DFT results

When a sheet of SbI3 (-1.6% biaxial strain in its plane) is calculated with r2SCAN, the energy relative to the unstrained cell is 2.112 meV/atom and the mean in-plane stress, positive in tension is -0.341 N/m.
When the Ir-Cu compound IrCu [No. 187] ((0001) in-plane biaxial strain of +1.5%) is calculated with PET-OMat-S (machine-learned potential), the energy relative to the unstrained cell is 8.872 meV/atom and the mean in-plane stress, positive in tension is 6.640 GPa.
When CuAu-I ordered InGaAs2 [P-4m2] (+1.5% biaxial strain in the (001) plane) is calculated with vdW-DF-C09, the energy relative to the unstrained cell is 3.050 meV/atom and the mean in-plane stress, positive in tension is 1.196 GPa.
We ran MACE-MPA-0+D3(BJ) (machine-learned potential) on InSbSe3 [No. 160] ((0001) in-plane biaxial strain of +0.75%) and found that its energy relative to the unstrained cell is 0.819 meV/atom and its mean in-plane stress, positive in tension is 0.674 GPa.
When Si4GeC3 [No. 215] (uniaxially strained by +2% along [111]) is calculated with MACE-MPA-0 (machine-learned potential), the energy relative to the unstrained cell is 4.027 meV/atom and the uniaxial stress, positive in tension is 5.033 GPa.
We ran LDA on rutile titanium dioxide [No. 136] (+3% biaxial (110) strain at constant perpendicular cell length) and found that its energy relative to the unstrained cell is 34.69 meV/atom and its mean in-plane stress, positive in tension is 17.52 GPa.
We ran MACE-MPA-0 (machine-learned potential) on CrTiSiN [No. 160] ((0001) in-plane biaxial strain of -1%) and found that its energy relative to the unstrained cell is 1.646 meV/atom and its mean in-plane stress, positive in tension is -2.293 GPa.
When 2H-germanium (+2.4% biaxial (0001) strain at constant perpendicular cell length) is calculated with LDA, the energy relative to the unstrained cell is 13.81 meV/atom and the mean in-plane stress, positive in tension is 4.010 GPa.
We ran SevenNet-l3i5 (machine-learned potential) on the Au-Ag-In compound AuAg3In [No. 160] ((0001) in-plane biaxial strain of -1.5%) and found that its energy relative to the unstrained cell is 2.296 meV/atom and its mean in-plane stress, positive in tension is -1.301 GPa.
When ordered RuCl2.5Br0.5 [No. 38] ((001) in-plane biaxial strain of -3%) is calculated with PBE+D3(BJ) (remark: doubtful), the energy relative to the unstrained cell is 11.40 meV/atom.
When beta-lithium phosphate (uniaxial ε_[001] = +2.4%, ε⊥ = 0) is calculated with MACE-MPA-0 (machine-learned potential), the energy relative to the unstrained cell is 2.373 meV/atom and the uniaxial stress, positive in tension is 3.037 GPa.
When cooperite (platinum(II) sulfide) ((001) in-plane biaxial strain of +1.5%) is calculated with GFN1-xTB (tight binding) (remark: doubtful: it relaxed to a cell whose proportions differ from the given one's by over 8%), the energy relative to the unstrained cell is 2.010 meV/atom and the mean in-plane stress, positive in tension is 1.199 GPa.
We ran SevenNet-l3i5+D3(BJ) (machine-learned potential) on bismuth tantalate [No. 36] (uniaxially strained by +0.75% along [100]) and found that its energy relative to the unstrained cell is 0.825 meV/atom and its uniaxial stress, positive in tension is 2.537 GPa.
We ran PET-OMAD-S+D3(BJ) (machine-learned potential) on ordered Sc0.6Ga0.4N [No. 12] ((100) in-plane biaxial strain of -0.75%) and found that its energy relative to the unstrained cell is 1.597 meV/atom and its mean in-plane stress, positive in tension is -3.353 GPa.
When MgZnO2 [R-3m] (+4.5% uniaxial strain along [0001]) is calculated with rigid-ion Morse (force field), the energy relative to the unstrained cell is 16.59 meV/atom and the uniaxial stress, positive in tension is 12.94 GPa.
We ran PET-OMat-S (machine-learned potential) on Ga3Al3As2Sb4 [No. 8] (-2.4% biaxial (100) strain at constant perpendicular cell length) and found that its energy relative to the unstrained cell is 13.15 meV/atom and its mean in-plane stress, positive in tension is -3.352 GPa.
When GaS [R-3m] (-2% uniaxial strain along [1-100]) is calculated with PET-MAD-S 1.6+D3(BJ) (machine-learned potential), the energy relative to the unstrained cell is 2.843 meV/atom and the uniaxial stress, positive in tension is -2.142 GPa.
We ran PET-MAD-S 1.6 (machine-learned potential) on vanadium molybdenum cobalt silicide (VMoCo2Si2) [No. 31] ((001) in-plane biaxial strain of -1.5%) and found that its energy relative to the unstrained cell is 7.179 meV/atom and its mean in-plane stress, positive in tension is -6.482 GPa.
We ran PBE on BaTiO3 [Amm2] (-2.4% biaxial strain in the (001) plane) and found that its energy relative to the unstrained cell is 16.41 meV/atom and its mean in-plane stress, positive in tension is -8.191 GPa.
When indium gallium aluminum nitride (In3Ga2AlN6) [No. 8] (sheared by +3.6% between the [001] and [010] axes) is calculated with GFN1-xTB (tight binding), the energy relative to the unstrained cell is 2.114 meV/atom and the shear stress is 1.269 GPa.
When ordered Cd0.5Zn0.5S0.5Se0.5 [No. 8] ((010) in-plane biaxial strain of +3%) is calculated with PBE (remark: doubtful), the energy relative to the unstrained cell is 12.28 meV/atom.
When the In-Sn compound In5Sn [No. 155] ((0001) in-plane biaxial strain of -2%) is calculated with PBEsol (remark: doubtful), the energy relative to the unstrained cell is 1.781 meV/atom.
When hafnium niobium nitride (HfNbN2) [No. 123] (uniaxial ε_[100] = +2%, ε⊥ = 0) is calculated with PBEsol (remark: doubtful), the energy relative to the unstrained cell is 6.062 meV/atom.
When the Ru-Rh-Co compound Ru6Rh7Co [No. 156] ((0001) in-plane biaxial strain of +1%) is calculated with MACE-MPA-0 (machine-learned potential), the energy relative to the unstrained cell is 5.371 meV/atom and the mean in-plane stress, positive in tension is 6.076 GPa.